crystal	case	functional	remark	anharmonicity-corrected wavenumber (Morse model) [cm-1]
α-cristobalite SiO2(101) with 4.9 NH2 per nm²	band of the antisymmetric N-H stretch of weakly hydrogen-bonded NH2 bonded to Si (8 modes per cell), 1.6 nm² cell	r2SCAN+rVV10	such values missed their lab check in r2SCAN+rVV10; one of several forms of this termination; rough for a hydrogen-bonded group	3440
(0001) surface of β-Si$_3$N$_4$ bearing 6.0 NH$_2$ and 6.0 NH per square nanometer	band of the symmetric N-H stretch of weakly hydrogen-bonded NH2 bonded to Si (2 modes per cell) at the reacting site before the step N-H* + SiMe3Cl → N-SiMe3* + HCl, 1.5 nm² cell	r2SCAN+rVV10	such values missed their lab check in r2SCAN+rVV10; rough for a hydrogen-bonded group	3339
AlN(10-10), with one NH2 on each top Al and one H on each top N	band of the antisymmetric N-H stretch of weakly hydrogen-bonded NH2 bonded to Al (one mode per cell) at the reacting site after the step N-H* + Hf(NMe2)4 → N-Hf(NMe2)3* + HNMe2, 0.9 nm² cell	r2SCAN+rVV10	noisy force constants; the product may have lower forms; rough for a hydrogen-bonded group	3401
hydroxylated α-Al$_2$O$_3$(0001) (15.3 bridging OH/nm²)	band of the O-H stretch of hydrogen-bonded OH bonded to two Al (the 3rd highest in wavenumber of 3 such; one mode per cell) at the reacting site after the step O-H* + SiMe3Cl → O-SiMe3* + HCl, 1.4 nm² cell	r2SCAN+rVV10	such values missed their lab check in r2SCAN+rVV10; the product may have lower forms; rough for a hydrogen-bonded group	3519
GaN(0001) surface with 75% of the surface Ga sites terminated by NH$_2$ and 25% by NH$_3$	band of the N-H stretch of hydrogen-bonded NH2 bonded to Ga (3 modes per cell), 1.0 nm² cell	r2SCAN+rVV10	the slab has an unscreened polarization field; rough for a hydrogen-bonded group	3137